According to DFT (PBE), Cu3AgSO (space group R3m) has a polycrystalline transverse sound velocity of 1.230 km s⁻¹ and a θD^el of 161.2 K.
According to DFT (PBE), a monoclinic TiPdSi2(010) slab (space group P21/m) (slab thickness = 7.0 Å) has an electron work function of 4.32 eV.
According to BLYP, an orthorhombic HfWCo(110) slab (space group Fmmm) (slab thickness = 4.3 Å) has a near-Fermi-level density of states (DOS, window half-width ≈ 0.2 eV) of 1.315 states/eV per atom.
According to HSE06+D3(BJ)-ATM, orthorhombic ZrGeO4 (space group F222) (at a (110) biaxial strain of +1.5%, indices referred to the ordered structure's axes) has a computed widest band gap in the vicinity of the Fermi level of 4.955 eV and a computed energy gap between occupied and unoccupied states of 4.955 eV.
At the DFT (PBE) level, orthorhombic Al6As4BiSb (space group C222) shows a formation enthalpy of -0.32 eV atom⁻¹.
At the PET-OMat-S (machine-learned potential) level, a nitrogen substitutional on sulfur (NS) (site 2 of 3) in monoclinic Ti5S8 (space group C2/m) (1 out of 16) shows a substitution energy E_sub of 0.66 eV.
At the r2SCAN meta-GGA level, a nitrogen substitutional on oxygen (NO) (site 4 of 4) in monoclinic MgCuO2 (space group P21/m) (6.25% N-doped) shows a length of lattice vector a of 7.457 Å, a cell length b of 2.874 Å, a cell length c of 7.470 Å, a mean distance between the dopant and its 6 nearest neighbours of 2.102 Å and a relative change in volume per atom of 0.624 %.
According to HSE06@PBE, the (110) surface of zinc-blende MgSe (space group F-43m) (8.4 Å film) has a computed Eg (direct) of 3.757 eV. Experimentally, bulk MgSe (zinc blende, F-43m) has a band gap of 4.05 eV (300 K).
According to DFT (PBE), a two-dimensional structure of GeCrTe3 has an ionisation energy of 4.87 eV.
At the rVV10 level, a two-dimensional structure of monoclinic Sn2S2SeTe (space group Cm) (1-layer) shows a formation enthalpy of -0.19 eV atom⁻¹.
At the r2SCAN meta-GGA level, a Pt2Mo-type VNi2(001) slab (slab thickness = 15.0 Å) (remark: doubtful: it includes the strain energy of another functional's geometry) shows a surface formation energy of 2.98 J/m^2.
According to DFT (PBE), an orthorhombic AuGa(001) slab (space group Pnma) (slab thickness = 9.7 Å) has a surface formation energy of 0.79 J/m^2.
According to DFT (PBEsol), Sn substituting for Sc in TlScS2 (space group P63/mmc) (under +1% of biaxial strain in the (0001) plane, 1 in 8) (remark: doubtful: the moment doesn't fit the electron count, so bands are partly filled on this k-mesh) has a net magnetic moment of the simulation cell (spin only) of 0.576 μ_B and a maximum local spin moment of 0.092 μ_B.
According to DFT (PBEsol), a gold substitutional on cobalt (AuCo) in cubic NbCo2 (space group Fd-3m) (1 out of 16) has a near-Fermi-level density of states (DOS, window half-width ≈ 0.4 eV) of 1.493 states/eV per atom.
At the PBE+D3(BJ) level, W2MoS3Se3 (space group Cm) shows an atomic volume of 18.6 Å³/atom.
At the LAK level, orthorhombic CoNiB (space group Fmmm) shows a computed energy band gap of 0.00 eV.
At the AM05 level, a rhombohedral Li2TaNbO6(11-20) slab (space group R-3) (slab thickness = 10.3 Å) shows an ionisation energy of 6.89 eV.
At the DFT (PBEsol) level, the (0001) surface of Fe2O3 (space group R-3c) (6.6 Å film) shows an electron work function of 4.05 eV. Measurements on Fe2O3 (α, R-3c) find a work function of 5.4 eV (single crystal, (0001) face, polished and annealed).
According to DFT (PBE), a neutral molybdenum vacancy (VMo) (next to 4 Co and 4 Mo) in cubic Mo2CoAl (space group F-43m) (32-atom simulation cell, with respect to the elemental phases) has a defect formation enthalpy ΔHf of 1.98 eV.
At the r2SCAN meta-GGA level, ThRhAl (space group P-62m) shows a formation enthalpy of -0.95 eV atom⁻¹.
At the PET-OMAD-S+D3(BJ) (machine-learned potential) level, a chlorine substitutional on tellurium (ClTe) (site 3 of 5) in triclinic ordered Sb2S0.5Te2.5 (space group P1) (1 out of 15) shows a substitution energy E_sub of -0.50 eV.
According to r²SCAN+rVV10, a neutral O vacancy (site 2 of 3) in CrO3 (space group Ama2) (32-atom cell) (remark: doubtful) has a maximum local spin moment of 0.794 μ_B.
According to DFT (PBE), orthorhombic In3Al2As4P (space group Imm2) has an atomic volume of 26.4 Å³/atom.
According to PBE+D3(BJ), a sheet of BiSbTe3 (space group R3m) (3 layers) has a cleavage energy of 0.47 J/m^2.
At the PBE+D3(BJ) level, a sheet of MnGaAlSe4 (space group R3m) (1 layer) shows a formation enthalpy of -0.48 eV atom⁻¹.
At the DFT (PBE) level, an orthorhombic HfNiSi2(100) slab (space group Pmn21) (slab thickness = 7.7 Å) shows a near-Fermi-level density of states (DOS, window half-width ≈ 0.2 eV) of 0.408 states/eV per atom.
At the optB88-vdW level, the (001) surface of MoGeSi (space group Cmcm) (9.3 Å film) (remark: doubtful: it includes the strain energy of another functional's geometry) shows a surface formation energy of 1.95 J/m^2.
At the DFT (PBEsol) level, a two-dimensional structure of In8Te4SeS3 (remark: doubtful) shows an ionisation energy of 5.12 eV.
According to DFT-LDA, the (100) surface of stishovite (SiO2) (slab thickness = 12.7 Å) has a surface formation energy of 1.74 J/m^2. Measurements on SiO2 (amorphous) find a mean surface energy of 0.259 J/m² (296 K, heat of solution).
At the PBE0 level, rhombohedral In2GaAlS6 (space group R3) (remark: doubtful) shows a computed widest band gap in the vicinity of the Fermi level of 2.889 eV and a computed energy gap between occupied and unoccupied states of 2.889 eV.
At the DFT (PBE) level, a monoclinic TaPO(010) slab (space group P21/c) (slab thickness = 8.5 Å) shows a mean nearest-neighbour distance of 2.077 Å, a slab thickness between the outermost nuclei of 7.458 Å and a shortest interatomic distance of 1.865 Å.
At the DFT (PBEsol) level, a tetragonal BaZnAsF(100) slab (space group P4/nmm) (slab thickness = 8.4 Å) shows an E_vac − E_CBM of 2.65 eV.